Simulation summary

Q: What does PBEsol give for the (111) surface of LuIn3 in Pm-3m (7.8 Å film)?
A: The WF is 4.04 eV.

Task: estimate the r2SCAN result for a fluorite-type nickel disilicide(110) slab (5.8 Å film).
Answer: mean density of states in a window of roughly ±0.2 eV centred on E_F 0.437 states/eV per atom

Task: estimate the r2SCAN+rVV10 result for a sheet of GeAs.
Answer: calculated largest energy gap near the Fermi level 1.814 eV and calculated HOMO-LUMO energy gap ΔE_HL 1.814 eV

Task: estimate the WC result for a neutral hafnium-on-titanium antisite defect (Hf_{Ti}) (site 1 of 2) in ordered Hf0.25Ti0.75O2 in Cmmm, #65 (24-atom cell).
Answer: calculated largest energy gap near the Fermi level 2.116 eV and calculated HOMO-LUMO energy gap ΔE_HL 2.116 eV

Task: estimate the LDA result for Ti5NiBSi2 in Amm2, #38.
Answer: V/N 13.1 A^3/atom

Task: estimate the PBEsol result for a Co2HfSi2(100) slab in I4/mmm, #139 (7.4 Å film).
Answer: mean distance to the closest neighbouring atom 2.322 Å, geometric slab thickness excluding atomic radii 5.882 Å and minimum interatomic distance 2.184 Å

Task: estimate the PBE result for CeAgZnAs2 in P3m1, #156.
Answer: V/N 22.4 A^3/atom

Q: What does r2SCAN+D4 give for ordered BiSbSe1.5Te1.5 in Cm, #8 (remark: doubtful: it includes the strain energy of another functional's geometry)?
A: The formation energy per atom is -0.25 eV atom⁻¹.

Task: estimate the PBE+D3(BJ) result for ordered W0.5Mo0.5Se1.75Te0.25 in Pm, #6 (remark: doubtful).
Answer: m_e* 0.57 m₀

Task: estimate the vdW-DF-cx result for bismuth at the molybdenum position (Bi_{Mo}) (site 1 of 3) in Mo3ReSe8 in Pmm2, #25 (1 in 6).
Answer: mean density of states in a window of roughly ±0.4 eV centred on E_F 0.508 states/eV per atom

Task: estimate the PBE result for sulfur at the nitrogen position (S_{N}) (site 7 of 8) in ordered Ge0.5Si2.5N4 in Pm, #6 (1 in 16).
Answer: calculated largest energy gap near the Fermi level 2.511 eV and calculated HOMO-LUMO energy gap ΔE_HL 0.000 eV

Q: What does PBEsol give for a neutral tellurium vacancy defect (v_{Te}) in ordered HgSe0.5Te0.5 in R3m, #160 (28-atom cell, from the pure elements)?
A: The defect formation enthalpy ΔH_f is 1.40 eV.

Task: estimate the PBE result for Hf2ZrSnO8 in I-42m, #121 (remark: doubtful: the cell is unstable against strain in DFT).
Answer: c11 407.9 GPa, c12 138.7 GPa, c13 75.81 GPa, c33 262.6 GPa and c44 14.75 GPa

Task: estimate the PBEsol result for alumotantite (aluminum orthotantalate).
Answer: calculated min. direct gap 3.351 eV

Q: What does PBE give for ordered Hf0.5Zr0.5V2H4 in I-4, #82?
A: The ρ is 6.867 g/cc, the mean distance to the closest neighbouring atom is 1.835 Å, the a is 5.439 Å, the cell length c is 7.871 Å, the mean interatomic distance between hafnium and its 8 nearest neighbouring atoms is 2.043 Å and the mean interatomic distance between zirconium and its 8 nearest neighbouring atoms is 2.062 Å.

Task: estimate the PBE0@PBE result for a cubic barium yttrium tantalate(110) slab (8.9 Å film).
Answer: conduction band minimum below the vacuum level 2.41 eV

Q: What does HSE03 give for the (11-20) face of thallium bismuth diselenide (TlBiSe2) in R-3m, #166 (8.6 Å film)?
A: The conduction band minimum below the vacuum level is 3.42 eV.

Task: estimate the PBE result for the (110) face of silicon(IV) oxide (SiO2) in I-4, #82 (12.5 Å film).
Answer: conduction band minimum below the vacuum level 4.40 eV
Experiment gives SiO2 (amorphous) an electron affinity of 0.9 eV (298 K).

Q: What does PBEsol give for a free-standing 2D crystal of HfSSe in P2/m, #10 (1 layer)?
A: The calculated band-gap energy is 0.49 eV.

Q: What does PBEsol give for Zn substituting for B in BAl3P2As2 in P3m1 (1 in 4)?
A: The calculated largest energy gap near the Fermi level is 0.323 eV and the calculated HOMO-LUMO energy gap ΔE_HL is 0.000 eV.

Q: What does r2SCAN give for bcc elemental iron?
A: The net spin magnetic moment per cell is 42.33 Bohr magnetons and the largest atomic spin magnetic moment is 2.715 Bohr magnetons.
In experiments on it, the ordered moment is 2.2 μB (for Fe, polarized neutron diffraction).

Task: estimate the LDA result for a free-standing 2D crystal of TaMoSe2S2 (remark: doubtful).
Answer: WF 5.82 eV

Task: estimate the r2SCAN result for ordered W0.5Mo0.5O3 in P4mm, #99 (remark: doubtful).
Answer: cell length c 4.014 Å

Q: What does rVV10 give for ordered In0.5Ga0.5Se in R3m, #160?
A: The V/N is 28.0 A^3/atom.

Q: What does r2SCAN give for a B20 nickel monosilicide(001) slab in P2_13, #198 (6.8 Å film) (remark: doubtful: it includes the strain energy of another functional's geometry)?
A: The γ_surf is 1.03 J/m^2.

Task: estimate the PBEsol result for ordered In0.2Ga0.4Al0.4As in R3m, #160.
Answer: Voigt–Reuss–Hill shear modulus 37.04 GPa, Hill Young's modulus E_H 94.04 GPa, c11 123.3 GPa and c12 42.81 GPa

Task: estimate the HSE06@PBE result for ordered In0.25Ga0.75Se in P3m1, #156.
Answer: calculated largest energy gap near the Fermi level 1.391 eV and calculated HOMO-LUMO energy gap ΔE_HL 1.391 eV

Q: What does PBEsol give for a neutral Se-on-S antisite in Pb2SSe in R-3m (28-atom cell, from the pure elements)?
A: The defect formation enthalpy ΔH_f is 0.07 eV.

Q: What does PBE0@PBE give for an ordered Mg0.5Zn0.5O(110) slab in P4/mmm, #123 (8.6 Å film) (remark: doubtful: the step to a band edge, which was taken from another method's bands, may not hold here)?
A: The valence band maximum below the vacuum level is 6.39 eV.

Task: estimate the PBE result for an ordered In0.8Al0.2P0.8As0.2(11-20) slab in R3m, #160 (8.3 Å film).
Answer: calculated band-gap energy 1.36 eV

Q: What does optB86b-vdW give for ordered MgSn0.5Ge0.5N2 in Pc, #7?
A: The m_e* is 0.20 m₀.

Task: estimate the r2SCAN result for Co4Pt2TiNiAl8 in Imm2, #44 (remark: doubtful: it includes the strain energy of another functional's geometry).
Answer: enthalpy of mixing ΔH_mix from the Amm2 end members Co2PtNiAl4 and Co2PtTiAl4 35.24 meV per atom